CCCH2CC(O)O adsorbed on Ir(100) by rev-vdW-DF2 → net QTAIM charge on the adsorbate -1.12 e, work function change upon adsorption at one adsorbate per 1.19 nm² 0.06 eV, highest harmonic wavenumber of the adsorbate 2994 cm⁻¹
In-Ga-Zn oxide (amorphous, 1:2:1 metal atomic ratio), O atom (bonded to 1 In, 2 Ga and 1 Zn; 2.67 Å from the defect) at an O vacancy holding one H (charge -1; as H on metal; the missing O was bonded to 1 In and 2 Ga; nearest metals Ga at 1.7 Å, Ga at 2.1 Å, Ga at 2.5 Å, In at 3.2 Å and In at 3.4 Å) by LAK on r2SCAN geometries (remark: such values missed their lab check; a learned potential made the glass; metals trap two of the electrons, and in HSE06 such forms are almost never as stable as charge +1; includes a lasting rearrangement of the glass) → ¹⁷O quadrupole coupling constant (C_Q) 1.75 MHz